{"compound": "unsupported single-layer h-BN containing one N monovacancy (V_N) with a single Cl atom on it", "system": "as landed from above on the face-asymmetric relaxed defect (upper side defined)", "method": "HSE06-D3(BJ) on r2SCAN+rVV10 geometries", "calculated Eg at Γ (71-atom periodic sheet) [eV]": 5.02}
{"compound": "single Cl atom inserted into amorphous Ta₅₀Si₂₀N₃₀", "system": "in one cell, at the highest saddle of the easiest endless path, with nearby atoms Ta 2.24, Si 2.40, Ta 2.41, N 2.51, Ta 2.54 Å away, without zero-point energy", "method": "RPBE on rescaled r2SCAN geometries", "remark": "not checked against measurements; for H in metallic glasses such barriers are mostly above the measured ones; a learned potential made the glass", "permeation activation energy (per atom, referenced to gas-phase Cl₂) [eV]": 4.34}
{"compound": "ZrCl₄ adsorbate on the clean (111) surface of silver", "system": "associative (non-dissociative) adsorption at 0.87 nm⁻²", "method": "r2SCAN+rVV10", "deformation energy of the substrate [eV]": 0.05, "adsorbate preparation energy [eV]": 1.77, "adsorbate-surface interaction energy E_int at the adsorbed geometry [eV]": -2.66, "E_ads,nl (nonlocal dispersion part of the adsorption energy) [eV]": -0.63, "change in zero-point energy upon adsorption [eV]": 0.00, "maximum adsorbate vibrational wavenumber (harmonic approximation) [cm^-1]": 386}
{"compound": "hexagonal La2O3", "space_group": "P-3m1", "system": "Al on La's site next to Ge on La's site, charge -1", "method": "r2SCAN", "remark": "such values missed their lab check", "initial-state EB(defective) − EB(pristine) for O 1s, averaged over 2 atoms 4.4 Å from the defect center [eV]": -0.45, "O 1s EB(defective) − EB(pristine) in the initial-state picture for an atom 4.5 Å from the defect centre [eV]": -0.31, "O 1s EB(defective) − EB(pristine) in the initial-state picture for an atom 4.9 Å from the defect centre [eV]": -0.11, "O 1s EB(defective) − EB(pristine) in the initial-state picture for an atom 5.3 Å from the defect centre [eV]": -0.39}
{"compound": "HF-induced cleavage of the Si-C bond of SiF₃-C₆H₅ in water (cluster model of an as-deposited or plasma-treated low-k film)", "system": "microsolvated by 3 extra waters, 1 mol/L etchant, associative route", "method": "PBE0-D3(BJ)/SMD//B3LYP-D4", "remark": "this method missed its lab check", "Gibbs free energy barrier at 25 °C (largest rise from the reactants or any preceding minimum) [kJ mol⁻¹]": 109.5, "log10 of the reaction rate per bond in 1/s from the Eyring equation at 25 °C with 1 M etchant": -6.4}
{"compound": "cubic GaP", "system": "Ta_Ga, charge 0, spin 1, about Td symmetry, nucleus: P with 4 Ga at 2.35 to 2.36 Å, 5.96 Å from the atom with the most spin, mean of 12 alike", "method": "PBEsol on HSE06 geometries", "remark": "the isotropic part lacks core polarization; in a test radical the isotropic part was over 25% off the all-electron value", "³¹P isotropic hyperfine interaction a_iso [MHz]": 6.90, "axial hyperfine parameter b of phosphorus-31 (with A∥ = a + 2b) [MHz]": 0.84}
{"compound": "diamond-cubic Ge", "space_group": "Fd-3m", "system": "interstitial Ti, at the measured lattice, charge +2, spin 1, about C3v symmetry, nucleus: Ti with 10 Ge at 2.57 to 2.93 Å, part of the defect and with the most spin", "method": "r2SCAN on HSE06 geometries", "remark": "not checked against measurements; a mean over unlike nuclei or directions", "CQ(⁴⁷Ti) [MHz]": 12.2}
{"compound": "amorphous HfO₂/monolayer MoS₂ stack", "system": "added Cl atom (bonded to 3 Mo at 2.50 to 2.81 Å; 1.2 Å into the monolayer MoS2 from the interface) at Cl on S's site with added H (charge 0; spin moment 2 μB; 0.5 Å into the monolayer MoS2 from the interface) in a stack", "method": "r2SCAN ΔSCF on HSE06+D3(BJ) geometries", "remark": "atoms' shifts narrowly missed their lab check; one small model of the interface; the mean of any spin-split line", "Cl 2p3/2 binding energy referenced to the valence band maximum of monolayer MoS₂, single-line calibrated [eV]": 197.23}
{"compound": "wet chemical oxidation of the Al-Sb bond in AlSb (cluster model AlCl₂(H₂O)-SbH₂) by aqueous H₂O₂", "system": "stepwise oxidative pathway, 1 M etchant, 3 added explicit waters", "method": "B3LYP-D4/C-PCM", "remark": "this method missed its lab check; the metal has fewer neighbors than in many solids, so may react far more easily than its film; the metal may hold too few waters; ωB97M-V's barriers on metals are below measured ones", "Gibbs free energy rise ΔG (25 °C, between the two barrier-defining points of ωB97M-V) [kJ mol⁻¹]": 27.4}
{"compound": "an extra Co atom in amorphous Al2SiO5", "system": "charge 0, mean over cells", "method": "r2SCAN", "remark": "a learned potential made the glass", "Q_Bader(Co) at the initial minimum of the migration path [e]": 0.21, "total spin magnetic moment at the initial NEB endpoint [μB]": 1, "closest-atom distance from Co at the starting site for migration [Å]": 1.88, "network deformation energy of the glass in the initial configuration of the diffusion hop [eV]": 2.34}
{"compound": "cubic InP", "space_group": "No. 216", "system": "In vacancy at the P-core 30° Shockley partial, Burgers vector 1/6⟨112⟩, line along ⟨110⟩, glide plane (111), core structure: glide set, with its core atoms paired along the line, one defect per 16.7 Å of line", "method": "HSE06 on r2SCAN geometries", "remark": "the same calculation in r2SCAN missed its lab check in Si; includes the potential of a charged line, which depends on the cell; a neighbour fills the vacancy at the core or in the bulk", "defect–dislocation interaction energy at defect charge q = +1, with attraction counted as positive [eV]": 0.96, "defect–dislocation interaction energy at defect charge q = -3, with attraction counted as positive [eV]": 1.16}
{"compound": "Ga₂S₃ (monolayer, structure type α-In₂Se₃)", "system": "at +1% biaxial strain, in a form with both metals fourfold, on the polar form's lattice", "method": "LDA", "remark": "not checked against measurements", "total-energy difference E − E(polar) [meV per 5-atom cell]": 120.74}
{"compound": "polar orthorhombic (Pca21) Hf0.5Zr0.5O2 with Er on 6.25% of the cation sites and compensating vacancies on 1.56% of the O sites", "system": "(111) film at -2% biaxial strain, one quasi-random Hf15Zr15Er2O63 cell, uniform polarization reversal with oxygen crossing the cation planes, through Pbcm", "method": "r2SCAN+rVV10", "remark": "not checked against measurements", "activation barrier for ferroelectric switching [meV per formula unit]": 133.9, "end-point energy difference of the switching path (final minus initial) at fixed dopant arrangement [meV per formula unit]": 9.1, "spontaneous polarization Ps (half the switched charge along c) [μC/cm2]": 65.4, "spontaneous polarization in the film thickness direction [μC/cm2]": 39.0}
{"compound": "SiH2I2 adsorbed on bare Pd(111)", "system": "coverage 0.95 per nm², reacted: split into SiH (on Pd), H (on Pd) and 2 × I (on Pd), 1 Si-H and 2 I-Si bonds opened", "method": "rev-vdW-DF2", "remark": "the same calculation in r2SCAN+rVV10 missed its lab check", "energy change on reactive adsorption of the gas-phase molecule (negative if exothermic) [eV]": -4.91}
{"compound": "hafnon (HfSiO₄)", "system": "P_Si–Y_Hf pair, charge -1, spin 1/2, about C1 symmetry, nucleus: Y with 8 O at 2.22 to 2.41 Å, part of the defect, 3.79 Å from the atom with the most spin", "method": "DD-PBE0 on HSE06 geometries", "remark": "this charge is never the stable one", "Voronoi atomic spin population ρ [electrons]": 0.001}
{"compound": "fluorinated m-HfO₂(-111) with 18.3 F/nm²", "system": "reaction Hf* + 4 F* + 2 HBr(g) → Hf vacancy + HfF2Br2(g) + 2 HF(g) at a top Hf atom (originally bonded to 6 F; already out on the surface, 6.3 Å from its lattice site), reconstructed surface, 1.31 nm² cell", "method": "RPBE//r2SCAN+rVV10", "remark": "r2SCAN+rVV10 missed its lab check on which materials etch; the surface has many rebuilt forms, and lower ones may exist; the surface is metastable, as it has a lower form", "total reaction energy per atom removed [eV]": 1.35}
{"compound": "α-quartz GeO₂", "system": "Mg_Ge, spin-polarized, total moment 0 μB at charge state 0 and 1 μB at charge state -1, not the lowest-energy structure but a metastable one at charge state -1", "method": "HISS", "remark": "it has rearranged away from the named sites; such values missed their lab check", "vertical defect-to-conduction-band transition energy, initial charge -1 [eV]": 3.40, "Eem for hole capture at q = -1 (vertical, if radiative) [eV]": 3.52}
{"compound": "amorphous La₂Hf₂O₇ with one added Ir atom", "system": "charge q = +2, EF − E_VBM = Eg/2, mean of the per-cell minimum-energy sites", "method": "PBEsol on r2SCAN geometries", "remark": "not checked against measurements; a learned potential made the glass; the glass settled further in some cells", "E_sol vs. bulk Ir [eV]": 3.16, "incorporation energy relative to an isolated Ir atom [eV]": -5.21}
{"compound": "a-SiO₂ terminated by OH at an areal density of 4.1 nm⁻²", "system": "band of the Si-O stretch of OH bonded to Si (mixed with the bend of OH bonded to Si; motion of the slab's own bonds; the lower in wavenumber of 2 such; one mode per cell) at the reacting site after the step O-H* + SiCl4 → O-SiCl3* + HCl, cell area 1.5 nm²", "method": "r2SCAN+rVV10", "remark": "one small patch, and a learned potential made the glass; the product may have lower forms", "mean internuclear distance r of the bonds taking part in the stretch [Å]": 1.630, "bond-projected interatomic force constant in Cartesian coordinates [eV/Å²]": 26.0, "assigned motion's contribution to the vibrational band [%]": 48}
{"compound": "gaseous MoF4(OH)", "system": "name: tetrafluoro(hydroxo)molybdenum", "method": "binary-encounter-Bethe (BEB) theory on G0W0 levels//ωB97X-D3(BJ)", "remark": "not checked against measurements", "Maxwellian EII rate coefficient at kT_e = 2 eV [m³/s]": 5.8e-17, "Maxwellian EII rate coefficient at kT_e = 3 eV [m³/s]": 7e-16, "Maxwellian EII rate coefficient at kT_e = 5 eV [m³/s]": 6.8e-15, "Maxwellian EII rate coefficient at kT_e = 10 eV [m³/s]": 4.9e-14}
{"compound": "C", "space_group": "Fd-3m", "system": "Mg on C's site next to a vacancy of C, charge -3, spin 1/2, about Ci symmetry, nucleus: C with 4 C at 1.53 to 1.55 Å, 2.42 Å from the atom with the most spin, mean of 4 alike", "method": "r2SCAN on HSE06 geometries", "Voronoi atomic spin population ρ [electrons]": 0.013}
{"compound": "amorphous Ga-Zn-O with Ga:Zn = 5:1", "system": "O atom (neighbours Ga at 1.87 Å (which has 4 O), Ga at 1.88 Å (4 O), Zn at 1.93 Å (4 O); 2.53 Å from the defect) at an O vacancy (charge 0; the missing O was bonded to 2 Ga and 1 Zn; nearest metals Ga at 1.6 Å, Ga at 1.6 Å, Zn at 2.3 Å, Ga at 2.9 Å and Ga at 3.2 Å)", "method": "LAK on r2SCAN geometries", "remark": "such values missed their lab check; a learned potential made the glass", "nuclear quadrupole coupling constant C_Q of ¹⁷O [MHz]": 5.37, "asymmetry ηQ of the quadrupole coupling tensor": 0.38}
{"compound": "W", "space_group": "No. 229", "system": "ordered alloy with hafnium at a site fraction x = 1/16 on the tungsten sublattice, W₁₅Hf cell in Pm-3m, no net charge, uniaxial-stress tension in [100], other stress components zero", "method": "RPBE", "true tensile stress σ at ε = 15% [GPa]": 26.7, "true tensile stress σ at ε = 17.5% [GPa]": 26.4, "true tensile stress σ at ε = 20% [GPa]": 24.5}
{"compound": "monoclinic ZrO₂", "system": "Mg_Zr–Sc_Zr pair, minimum-energy configuration at every charge state", "method": "DD-r2SCAN", "remark": "the pair may not be bound; its two charges lie on unlike sites or axes; not checked against measurements", "(3−/−) thermodynamic transition level above the valence band edge [eV]": 1.96, "dε(-1/-3)/dP, referenced to the VBM [meV/GPa]": 11, "d(EC − ET)/dp, -1/-3 level [meV/GPa]": -9}
{"compound": "CoSi₂(111) without adsorbates, its outer trilayer consisting of one Co plane between two Si planes", "system": "surface Co atom (bonded to 7 Si, and to O and Ru of the adsorbate; 0.7 Å below the adsorbate-free surface's top heavy atom) beside reacted RuO4 (split into O3Ru (on Co and Si) and O (on Co and Si)), adsorbed at an areal density of 0.91/nm²", "method": "PBEsol ΔSCF on r2SCAN+rVV10 geometries", "remark": "its lab check passed, but had no case like this; other products may be lower", "ΔEB(Co 2p3/2) relative to the substrate line [eV]": -0.44}
{"compound": "fluorinated In₂O₃(111) surface of the bixbyite phase at a F coverage of 3.4 nm⁻²", "system": "ligand transfer F* + AlCl(CH3)2 → CH3* + AlFCl(CH3), which hands CH3 to a top In atom (originally bonded to 3 O and 3 F), 1.78 nm² surface cell", "method": "HSE06-D3(BJ)//r2SCAN+rVV10", "remark": "r2SCAN+rVV10 missed its lab check on barriers; a higher saddle may lie on the way; the barrier may be largely the molecule's release from another site; the reagent may bind far more strongly at the surface's O", "E(TS) − E(adsorbed state) [eV]": 1.77, "overall barrier height with desorption, max(Ej − Ei) for state j after state i [eV]": 3.11}
{"compound": "In-Ga-Zn oxide (amorphous, 1:3:6 metal atomic ratio)", "system": "O atom (bonded to 2 Ga and 1 Zn; 2.92 Å from the defect) at an O vacancy (charge 0; the missing O was bonded to 4 Zn; nearest metals Zn at 1.6 Å, Zn at 1.8 Å, Zn at 1.8 Å, Zn at 2.9 Å and Zn at 3.1 Å)", "method": "r2SCAN", "remark": "not checked against measurements; a learned potential made the glass; with the core hole its sign may differ", "initial-state O 1s core-level binding energy shift relative to the O average in the defect-free film [eV]": 0.44, "initial-state chemical shift of the O 1s XPS binding energy from the same atom's defect-free value [eV]": -0.01}
{"compound": "the aqueous cleavage of the In-N bond of In(OH)2(H2O)-NHIn(OH)2(H2O) (a cluster model of InN) by HF2⁻", "system": "3 further explicit waters, etchant at 1 mol/L, a path on which the metal first binds the new group", "method": "ωB97M-V/SMD//B3LYP-D4", "remark": "this method missed its lab check; the change with temperature is unreliable; the metal has fewer neighbors than in many solids, so may react far more easily than its film; the metal may hold too few waters; ωB97M-V's barriers on metals are below measured ones; forms with a further bridge, which can be much lower, were left out", "Gibbs free energy barrier at 80 °C (largest rise from the reactants or any preceding minimum) [kJ mol⁻¹]": 60.4, "log10 of the reaction rate per bond in 1/s from the Eyring equation at 80 °C with 1 M etchant": 3.9}
{"compound": "reaction Ru(PhEt)(chd)* + O* → Ru(PhEt)* + cyclo[CH(O)CH2CH2CHCHCH]* on Ru(0001) precovered with 5.0 O per nm²", "system": "1.59 nm² cell, PhEt: ethylbenzene, chd: 1,3-cyclohexadiene", "method": "harmonic transition-state theory on rev-vdW-DF2", "remark": "this method missed its lab check on clean surfaces' barriers; the barrier may be too high, as the path starts above the reactants' lowest state; the path may rise further; only an estimate, as no saddle converged; may be too fast, as any rise to the separated fragments isn't counted", "log10 of the site-normalized forward rate constant in s⁻¹ at unit coverages, 200 °C": -12.7, "log10 of the site-normalized forward rate constant in s⁻¹ at unit coverages, 300 °C": -7.8, "log10 of the site-normalized forward rate constant in s⁻¹ at unit coverages, 400 °C": -4.3}
{"compound": "Lu-doped wurtzite GaN with Lu on 33.3% of cation sites", "system": "(0001) film, εxx = εyy = +1%, single SQS cell (Ga₃₂Lu₁₆N₄₈)", "method": "r2SCAN+rVV10", "mean bond length around Lu [Å]": 2.178}
{"compound": "(100) face of bare copper", "system": "ordered monolayer of the sulfonic acid C4H10O3S (R-SO3H → RSO3* + ½ H2, R = butyl)", "method": "BEEF-vdW on rev-vdW-DF2 geometries", "remark": "this kind of calculation missed its lab check", "surface coverage that minimizes the energy per molecule (out of 3.94, 4.51 and 5.26) [molecules/nm²]": 3.94}
{"compound": "zinc-blende ZnSe", "space_group": "No. 216", "system": "Re_Zn", "method": "r2SCAN with HSE06 band edges", "E_ZPL (electron capture, initial charge +2) [eV]": 1.88, "dFC (electron capture, initial charge state +2) [eV]": 0.21, "mean energy of the phonons coupled to electron capture by a center of charge +2 [meV]": 22, "lower limit on the Huang–Rhys factor for electron capture by a center of charge +2": 9.6, "classical barrier for nonradiative electron capture in the +2 charge state [eV]": 3.34, "spectral width of the emission at T = 300 K (e⁻ capture, initial q = +2) [eV]": 0.25}